First-principles data

Q: What does rev-vdW-DF2 give for Ge2Te3 (R-3m)?
A: The crystal density is 6.44 g/cm³, the ΔE vs. competing phases is 49 meV per atom and the total DOS at the Fermi energy is 0.60 per eV per atom.

Task: estimate the r2SCAN result for La3CuNi2O9 (P-3c1) (wavelength: 633, thickness: 10).
Answer: lowest plasma energy ħω_p over all polarisations 2.79 eV, ratio of the second-largest to the largest principal plasma energy 0.99, power reflection coefficient at 633 nm 37 %, plasmonic quality factor −ε_1/ε_2 at 633 nm 0.00, CIELAB L* 66 and redness (a*) -1

Q: What does phonons alone in r2SCAN, at 300 K give for CoNiBe2 (Fm-3m)?
A: The electronic mean free path ℓ at T = 300 K calculated with r²SCAN is 26.2 nm.

Q: What does Boltzmann equation in r2SCAN give for 4H-AlN (P63mc) (temperature: 300)?
A: The avg. lattice thermal conductivity (LTC) at 300 K with the r2SCAN meta-GGA is 240.0 W m-1 K-1, the minimum over directions of the lattice thermal conductivity κ_l at 300 K from r2SCAN Boltzmann transport is 207.27 W m-1 K-1, the ratio of maximum to minimum directional lattice thermal conductivity at 300 K from the Boltzmann transport equation with the r2SCAN functional is 1.24, the average phonon broadening relative to mode frequency at 300 K from the BTE with the r2SCAN functional is 0.20 % and the wave-like tunneling fraction of the lattice thermal conductivity at 300 K from the Boltzmann transport equation with r2SCAN is 0.00 %.
In the lab, AlN (phase not stated) shows a thermal conductivity of 180 W/(m K) (ceramic, sintered with 8% Y2O3, yttrium aluminate second phase).

Task: estimate the r2SCAN+rVV10 result for FKO (I4mm, no. 107).
Answer: crystal density 2.55 g/cm³, ΔE vs. competing phases 760 meV per atom and cohesive energy E_c 2.79 eV/atom

Task: estimate the r2SCAN result for BNb5Ti2 (Cmcm, no. 63).
Answer: crystal density 7.37 g/cm³, ΔE vs. competing phases 44 meV per atom, cohesive energy E_c 6.15 eV/atom and total DOS at the Fermi energy 1.28 per eV per atom

Q: What does r2SCAN+rVV10 give for MgS2Zn (P-4m2, no. 115) (temperature: 300)?
A: The κ_L,c(300 K) from DFT (r2SCAN) + phonon BTE is 15.45 W m-1 K-1.

Task: estimate the PBEsol result for BaHgS2 (I4/mcm).
Answer: crystal density 6.90 g/cm³ and ΔE vs. competing phases 84 meV per atom
In the lab, BaHgS2 (Pmc21) shows a density of 5.92 g/cm³ (measured density).